Computed values

Mg interstitial in a-Si2N2O (+1 charge state, Fermi level at the middle of the gap, averaged over supercells using the most stable site in each) was studied in r²SCAN+rVV10 on r²SCAN geometries (remark: not checked against measurements; a learned potential made the glass; the guest binds to a flaw of the glass in some cells; charge or spin leaves the guest in some cells), where its solution energy (against bulk Mg) equals -0.42 eV and its solution energy (against a free Mg atom) equals -2.24 eV.
Na interstitial in a-Zn2SiO4 (+1 charge state, Fermi level at the middle of the gap, averaged over supercells using the most stable site in each) was studied in DD-PBE0 on r²SCAN geometries (remark: not checked against measurements; a learned potential made the glass; the glass settled further in some cells), where its solution energy (against a free Na atom) equals -4.24 eV.
One N2 molecule in Si36O75H6 model of amorphous SiO2 with a 1:6 OH-to-Si ratio (lowest-energy interstitial site of one cell, centre 3.01 Å from the nearest pristine host atom, shortest contact with the host N···O 3.02 Å) was studied in r²SCAN on r²SCAN+rVV10 geometries (remark: not checked against measurements; the glass is a bond-switching model), where its solution energy (from the free gas, negative if bound) equals -0.02 eV.
Silver in an interstitial position in tantalum nitride [P-6m2, No. 187] was studied in PBEsol on r²SCAN geometries (remark: not checked against measurements; a lower, disordered structure isn't counted; it pushes an atom of N off its site), where its solution energy (against bulk Ag) equals 14.14 eV.
H bound to a monovacancy in ruthenium [P63/mmc, No. 194] (H adjacent to 3 Ru, relative to the vacancy-free host and H2 gas) was studied in r²SCAN+rVV10 on rescaled r²SCAN geometries (remark: not checked against measurements), where its solution energy (without zero-point energy) equals 2.72 eV and its solution energy (with zero-point energy from r2SCAN) equals 2.76 eV.
Within PBEsol on rescaled r²SCAN geometries, H trapped at a vacancy in Nb [Im-3m] (H next to 5 Nb, including the vacancy's formation, H taken from H2 gas) (remark: not checked against measurements) is found to have a solution energy (without zero-point energy) of 2.01 eV and a solution energy (with zero-point energy from r2SCAN) of 2.03 eV.
Within RPBE on r²SCAN geometries, cobalt replacing carbon in dimolybdenum carbide [Pbcn, No. 60] (rich limits from the elemental reference phases or the onset of spontaneous vacancy formation, neglecting secondary compound phases) (remark: not checked against measurements) is found to have a solution energy (Mo-rich, Co from bulk Co) of 3.32 eV and a solution energy (C-rich, Co from bulk Co) of 3.87 eV.
One HF molecule in low-density SiO2 glass (lowest-energy interstitial site of one cell, centre 2.49 Å from the nearest pristine host atom, shortest contact with the host H···O 1.59 Å) was studied in PBE0-D3(BJ) on r²SCAN+rVV10 geometries (remark: not checked against measurements; the glass is a bond-switching model), where its solution energy (from the free gas, negative if bound) equals -0.41 eV.
an extra Mg atom in organosilicate glass (SiCOH) with two methyl groups to three Si (charge +2, Fermi level at mid-gap, mean over cells' lowest sites) was studied in PBEsol on r²SCAN geometries (remark: not checked against measurements; the glass is a bond-switching model), where its solution energy (against bulk Mg) equals 0.46 eV and its solution energy (against a free Mg atom) equals -1.26 eV.
Within PBEsol on r²SCAN geometries, interstitial Ru in a-SiOₓ with stoichiometry parameter x = 1.5 (+2 charge state, Fermi level at the middle of the gap, averaged over supercells using the most stable site in each) (remark: not checked against measurements; the glass is a bond-switching model; the glass settled further in some cells) is found to have a solution energy (against bulk Ru) of 4.44 eV and a solution energy (against a free Ru atom) of -3.33 eV.
Mg on Al's site in NiAl [Pm-3m] (rich limits set by the pure elements or spontaneous vacancies, ignoring other compounds) was studied in PBEsol on r²SCAN geometries (remark: not checked against measurements), where its solution energy (Ni-rich, Mg from bulk Mg) equals -0.33 eV and its solution energy (Al-rich, Mg from bulk Mg) equals 0.79 eV.
Platinum replacing silicon in molybdenum disilicide [I4/mmm, No. 139] was studied in r²SCAN (remark: not checked against measurements; may not be converged with the cell's size), where its solution energy (against bulk Pt and bulk Si) equals 2.35 eV.
Within optB86b-vdW on r²SCAN geometries, Al on Nb's site in Nb2N [P-31m] (remark: not checked against measurements) is found to have a solution energy (against bulk Al and bulk Nb) of 1.30 eV.
One NH3 molecule in amorphous SiCN:H with a hydrogen content of 39 at.% (simulation cell Si36N22C28H54) (lowest-energy interstitial site of one cell, centre 2 Å from the nearest pristine host atom, shortest contact with the host N···H 1.90 Å) was studied in r²SCAN on r²SCAN+rVV10 geometries (remark: not checked against measurements; the glass is a bond-switching model), where its solution energy (from the free gas, negative if bound) equals -0.38 eV.
Within r²SCAN, fluorine in an interstitial position in platinum [Fm-3m, No. 225] (ground-state site, F–Pt coordination number 4, fluorine uptake from HF with H2 evolution) (remark: not checked against measurements; run without spin, though r2SCAN would give the crystal moments) is found to have a solution energy (without zero-point energy) of 5.12 eV and a solution energy (with zero-point energy) of 5.06 eV.
Si on W's site in WC [P-6m2] (rich limits set by the pure elements or spontaneous vacancies, ignoring other compounds) was studied in PBEsol on r²SCAN geometries (remark: not checked against measurements), where its solution energy (W-rich, Si from bulk Si) equals 4.16 eV and its solution energy (C-rich, Si from bulk Si) equals 3.67 eV.
Within r²SCAN+rVV10, one HCl molecule in hydrogenated amorphous carbon with 36 atomic percent hydrogen (simulated as C96H54) (lowest-energy site in one cell, centered 2.35 Å from the nearest atom of the pristine glass, shortest H–H contact 2.25 Å) (remark: not checked against measurements; the glass is a bond-switching model; for the intact gas, which may also react with the glass) is found to have a solution energy (from the free gas, negative if bound) of -0.33 eV and a zero-point correction to the solution energy of 0.05 eV.
Ir interstitial in a-WSi2 (relaxation started from the biggest holes in the network, averaged over sites) was studied in RPBE on r²SCAN geometries (remark: not checked against measurements; a learned potential made the glass), where its solution energy (against bulk Ir) equals -1.37 eV.
Within RPBE on r²SCAN geometries, an extra Rh atom in amorphous NbN (relaxed from the largest voids, mean over sites) (remark: not checked against measurements; a learned potential made the glass; the glass settled further at some sites) is found to have a solution energy (against bulk Rh) of 0.33 eV.
Nitrogen in an interstitial position in copper [Fm-3m, No. 225] (ground-state site, N–Cu coordination number 6, nitrogen uptake from NH3 with H2 evolution) was studied in r²SCAN (remark: this method missed its lab check on heats of solution), where its solution energy (without zero-point energy) equals 2.96 eV and its solution energy (with zero-point energy) equals 2.54 eV.
Within DD-PBE0 on r²SCAN geometries, an extra Rh atom in amorphous SiO2 (charge +2, Fermi level at mid-gap, mean over cells' lowest sites) (remark: not checked against measurements; a learned potential made the glass) is found to have a solution energy (against a free Rh atom) of 0.08 eV.
Within PBE0-D3(BJ) on r²SCAN+rVV10 geometries, one He atom in methylated silica glass (SiCOH) with equal numbers of methyl groups and Si atoms (simulation cell Si22C22O33H66) (lowest-energy interstitial site of one cell, centre 2.4 Å from the nearest pristine host atom, shortest contact with the host He···H 2.50 Å) (remark: not checked against measurements; the glass is a bond-switching model) is found to have a solution energy (from the free gas, negative if bound) of -0.04 eV.
He at a vacancy trap on the Sc sublattice of scandium trialuminide [Pm-3m, No. 221] (He adjacent to 12 Al, incl. Sc vacancy formation, μ_He from He(g), μ_Sc from pure Sc) was studied in RPBE on rescaled r²SCAN geometries (remark: not checked against measurements), where its solution energy (without zero-point energy) equals 3.02 eV and its solution energy (with zero-point energy from r2SCAN) equals 3.09 eV.
Silicon replacing carbon in Ti2CN [I41/amd, No. 141] (alloy with an ordered atomic arrangement) was studied in PBEsol on r²SCAN geometries (remark: not checked against measurements), where its solution energy (against bulk Si and diamond) equals 4.19 eV.
a single Al interstitial in a-C:H with 36% H content (charge state 0, ground-state site in each structural model, averaged over models) was studied in r²SCAN+rVV10 on r²SCAN geometries (remark: not checked against measurements; the glass is a bond-switching model; the glass settled further in some cells; an electronic state is unsure), where its solution energy (against bulk Al) equals 1.26 eV and its solution energy (against a free Al atom) equals -2.48 eV.
Within RPBE on r²SCAN geometries, interstitial Ag in Ta4N5 [I4/m] (remark: not checked against measurements) is found to have a solution energy (against bulk Ag) of 4.62 eV.
Within r²SCAN on r²SCAN+rVV10 geometries, one HF molecule in amorphous hydrogenated silicon carbide (a-SiC:H) containing 42 at.% hydrogen (Si40C44H60 model) (lowest-energy interstitial site of one cell, centre 2.5 Å from the nearest pristine host atom, shortest contact with the host H···C 1.87 Å) (remark: not checked against measurements; the glass is a bond-switching model) is found to have a solution energy (from the free gas, negative if bound) of -0.32 eV.
Sn interstitial in a-W2N (relaxation started from the biggest holes in the network, averaged over sites) was studied in RPBE on r²SCAN geometries (remark: not checked against measurements; a learned potential made the glass; the glass settled further at some sites), where its solution energy (against bulk Sn) equals 0.99 eV.
Within PBE0-D3(BJ) on r²SCAN+rVV10 geometries, one Cl2 molecule in a-SiOC (9 at.% C, H-free, Si42C10O64 supercell) (lowest-energy interstitial site of one cell, centre 3.28 Å from the nearest pristine host atom, shortest contact with the host Cl···O 2.73 Å) (remark: not checked against measurements; the glass is a bond-switching model; for the intact gas, which may also react with the glass) is found to have a solution energy (from the free gas, negative if bound) of -0.63 eV.
Within HSE06 on r²SCAN geometries, Li interstitial in a-Si3N4 (+1 charge state, Fermi level at the middle of the gap, averaged over supercells using the most stable site in each) (remark: not checked against measurements; a learned potential made the glass; the guest binds to a flaw of the glass in some cells; the glass settled further in some cells) is found to have a solution energy (against a free Li atom) of -3.12 eV.
Within rev-vdW-DF2 on r²SCAN+rVV10 geometries, one NH3 molecule in amorphous SiOCN with 11% H (modelled as Si40O40N18C10H14) (at one cell's lowest site, centred 2.18 Å from the nearest atom of the undisturbed glass, closest contact N to H 2.12 Å) (remark: not checked against measurements; the glass is a bond-switching model) is found to have a solution energy (from the free gas, negative if bound) of -0.63 eV.
one extra Cu atom in porous carbon-doped silicon oxide (SiCOH) with two methyl groups for each three Si (+1 charge state, Fermi level at the middle of the gap, averaged over supercells using the most stable site in each) was studied in r²SCAN (remark: not checked against measurements; the glass is a bond-switching model), where its solution energy (against bulk Cu) equals 2.32 eV and its solution energy (against a free Cu atom) equals -1.58 eV.